Nb10Ti(001) in C2/m, film thickness 12.3 Å; HSE06; vacuum work function: 3.63 eV
Y2Ge3(001) in Immm, film thickness 4.2 Å; LDA; vacuum work function: 2.79 eV
Ni4PdCo(11-20) in P3m1, film thickness 3.8 Å; HSE06 (remark: doubtful: the run may have ended in a false, metastable or unconverged electronic or spin state); vacuum work function: 4.21 eV
TiNbO4 in I41md, (110) surface, 4.7 Å film; r2SCAN; vacuum work function: 4.11 eV